Q: What does r2SCAN meta-GGA give for Zn on Ga's site next to a vacancy of As in zinc-blende GaAs in F-43m (charge 0) (remark: such values missed their lab check, which had only other elements; one k-point can split like atoms by about 0.3 eV)?
A: The Ga 2p core-electron binding energy shift ΔCEBE referenced to defect-free bulk (initial-state model, mean of 2 atoms at a distance of 2.9 Å from the defect centre) is 0.45 eV, the initial-state ΔBE(Ga 2p) vs. defect-free crystal (single atom at r = 3.6 Å from defect center) is 0.67 eV and the Ga 2p core-electron binding energy shift ΔCEBE referenced to defect-free bulk (initial-state model, mean of 3 atoms at a distance of 4.9 Å from the defect centre) is -0.06 eV.